Computed values

Compound  Space group  Functional  Remark  Mixing energy relative to Ta$_4$WC$_5$ and Hf$_4$WC$_5$ in the Immm structure [meV per atom]
HfTa$_3$WC$_5$  Imm2  RPBE  doubtful: it includes the strain energy of another functional's geometry  -10.21